First-principles data

At the r2SCAN+rVV10 level, a film of WC(10-11) [P-6m2] on MoS2(0001) [P63/mmc] shows a shortest distance across of 2.42 Å and an interface dipole of -0.62 eV.

At the r2SCAN+rVV10 level, a film of AlInAs2(112) [P-4m2] [zincblende (110)] on Lu2O3(110) [Ia-3] shows a work of separation of 0.82 J/m², a shortest distance across of 1.75 Å and an interface dipole of 1.55 eV.

According to r2SCAN with HSE06 band edges, ScAs on AlSb(110) (remark: this method failed a lab check: a barrier's change between two contacts on one III–V crystal; this method failed a lab check: a barrier's change between two nitrides or other such compounds on Si or Ge) has an electron barrier of 1.23 eV and a hole barrier of 0.34 eV.

At the r2SCAN with HSE06 band edges level, Sb on top of Ga2AsSb(001) (remark: this method failed a lab check: a barrier's change between two contacts on one III–V crystal; this method failed a lab check: a barrier's change between two nitrides or other such compounds on Si or Ge) shows an electron barrier of 0.17 eV and a hole barrier of 0.24 eV.

At the r2SCAN+rVV10 with HSE06 band edges level, Ir(111) on SnO(001) (litharge structure) shows an electron barrier of -0.05 eV.

According to r2SCAN+rVV10 with dielectric-dependent hybrid r2SCAN band edges, GaP(100) [F-43m] with a ZnGeP2(100) [I-42d] overlayer, fit 2 (remark: not checked against measurements) has a valence offset (film less substrate) of 0.14 eV and a conduction offset (film less substrate) of -0.29 eV.

At the r2SCAN with HSE06 band edges level, Ni3B on top of GaAs(100) (remark: this method failed its lab check) shows an electron barrier of 0.55 eV and a hole barrier of 0.67 eV.

According to HSE06 hybrid DFT, Ga2AsP(100) [P-4m2] [zincblende (110)] with a GaAs(110) [F-43m] overlayer (remark: not checked against measurements) has a valence offset (film less substrate) of 0.22 eV and a conduction offset (film less substrate) of -0.21 eV.

At the r2SCAN+rVV10 with HSE06 band edges level, P63mc InN(10-10) on R-3 CaPdF6(01-12) shows a valence offset (film less substrate) of 2.94 eV and a conduction offset (film less substrate) of -0.81 eV.

According to r2SCAN+rVV10 with HSE06 band edges, W(100)/1L ZrS2 (remark: the sheet didn't stay whole; this method failed a lab check: a barrier's change between two contacts, against spectra) has an electron barrier of 0.563 eV and a hole barrier of 1.423 eV.

According to r2SCAN+rVV10 with HSE06 band edges, BaMg2P2(10-11) [P-3m1] with a KErTe2(10-11) [R-3m] overlayer (remark: 4f levels left out) has a valence offset (film less substrate) of -0.88 eV and a conduction offset (film less substrate) of -0.99 eV.

According to r2SCAN+rVV10, the Ni(111)–LaInO3(100) (orthorhombic perovskite type) interface (remark: this method failed a lab check: a work of adhesion's change between two substrates) has a work of separation of 1.77 J/m², a work of adhesion (at most twice the metal's surface energy) of 1.77 J/m² and a contact angle of 106 degrees.

At the r2SCAN+rVV10 level, a film of Cu6Sn5(100) [C2/c] on KTaO3(110) [Pm-3m] (remark: this method failed a lab check: work of separation) shows a work of separation of 0.69 J/m².

At the r2SCAN+rVV10 with HSE06 band edges level, Bi2MoO6(100) [Pca21] with a La2Si2O7(011) [P21/c] overlayer shows a valence offset (film less substrate) of -0.28 eV and a conduction offset (film less substrate) of 3.62 eV.

According to r2SCAN+rVV10, C2/c CaAl4O7(100) on P63/mmc SrAgP(10-12) has a work of separation of 0.92 J/m², a shortest distance across of 2.39 Å and an interface dipole of -0.70 eV.

At the r2SCAN+rVV10 level, P21/m Ir4Si5(10-1) on Cmcm FeAl6(001) shows a work of separation of 3.45 J/m², a shortest distance across of 2.25 Å and a contact potential of 0.16 eV.

At the r2SCAN+rVV10 with HSE06 band edges level, AlAs(110) [F-43m] contacted by WTe2(001) [Pmn21] (remark: this method failed a lab check: a barrier's change between two metals on one substrate) shows an electron barrier of 0.87 eV and a hole barrier of 1.11 eV.

According to r2SCAN meta-GGA, NiSi(001)/Si(001) interface with Sb substituted for Si (1.12×10¹⁴/cm²) (remark: a lone dopant may differ; an idealized interface; this method failed its lab check) has an electron barrier of 0.49 eV and a hole barrier of 0.29 eV.

According to r2SCAN+rVV10, a film of CsO(011) [Immm] on InSe(0001) [R3m] has a work of separation of 0.28 J/m², a shortest distance across of 3.59 Å and an interface dipole of -2.42 eV.

According to r2SCAN+rVV10, a film of BaTiO3(100) [P4mm] on Pb2ZrTiO6(110) [I4mm] [perovskite (100)] has a work of separation of 2.59 J/m², a shortest distance across of 1.98 Å and an interface dipole of -2.46 eV.

At the r2SCAN+rVV10 level, a film of NbN(100) [Fm-3m] on MoS2(0001) [R3m] shows a shortest distance across of 2.68 Å and an interface dipole of -1.45 eV.

At the r2SCAN+rVV10 with dielectric-dependent hybrid r2SCAN band edges level, AlAs(110) [F-43m] with an InGaAs2(112) [P-4m2] [zincblende (110)] overlayer (remark: not checked against measurements) shows a valence offset (film less substrate) of 0.80 eV and a conduction offset (film less substrate) of -0.85 eV.

At the r2SCAN+rVV10 level, a film of Si3N4(10-10) [P63/m] on CuInS2(110) [I-42d] shows a work of separation of 1.39 J/m², a shortest distance across of 1.91 Å and an interface dipole of -0.23 eV.

At the r2SCAN with hybrid band edges level, amorphous Mg2Y2O5 on GaN (remark: a learned potential made the glass) shows a hole barrier of 1.286 eV.